Computed values

β-trisilicon tetranitride [P6₃/m, hexagonal], Ti-C pair (Ti_Si–C_Si), μ_tot(q = -1) = 1 μB, μ_tot(q = -2) = 0 μB, q = -1 in a metastable atomic configuration by HSE06 + one-dimensional multiphonon theory (remark: the spin is unsure; a lower electronic state was found; depends on where the coupling is taken; such values missed their lab check badly, and real capture can be far faster) → σn(T = 300 K) for direct multiphonon capture of an electron at a defect of charge -1 3.3e-19 cm², σn(T = 150 K) for direct multiphonon capture of an electron at a defect of charge -1 2.7e-20 cm², σn(T = 450 K) for direct multiphonon capture of an electron at a defect of charge -1 1.6e-18 cm², nonradiative electron capture coefficient at 300 K, direct multiphonon emission, for a center initially in charge state -1 4.6e-12 cm³/s, activation energy of the electron capture cross-section near 300 K, charge state -1 0.10 eV